Calculated properties

According to DFT (LDA), TiFe2Ga (space group P4/mmm, no. 123) (remark: doubtful) has a spin polarisation near the Fermi level of -35.82 %.
At the DFT-HSE06 level, Sc6Ru4FeCo (space group P4/mmm, no. 123) (1/1 superlattice) shows a spin polarisation near the Fermi level of -9.76 % and a maximum local spin moment of 2.979 Bohr magnetons.
At the BEEF-vdW level, a sheet of Mn2Ga2Se5 (two layers, turned 180°, Se over a deeper Se) (remark: doubtful) shows a spin polarisation near the Fermi level of 14.72 %.
According to DFT-PBEsol, CoIrAl2 (space group P4/mmm, no. 123) (1/1 superlattice) has a spin polarisation near the Fermi level of 10.08 % and a maximum local spin moment of 0.262 Bohr magnetons.
At the DFT-PBEsol level, Mn2Fe4SnSi (space group P4/mmm, no. 123) (1/1 superlattice) (remark: doubtful: the average over energy may be far from the value at the Fermi level itself, and can even change the other way) shows a spin polarisation near the Fermi level of 61.88 %.
At the DFT-HSE06 level, BaEuZn4Si3Ge (space group Amm2, no. 38) (1/1 superlattice) shows a spin polarisation near the Fermi level of 9.84 % and a maximum local spin moment of 6.979 Bohr magnetons.
According to DFT-PBEsol, KDyO2 (space group R-3m, no. 166) has a spin polarisation near the Fermi level of -100 % and a maximum local spin moment of 4.810 Bohr magnetons.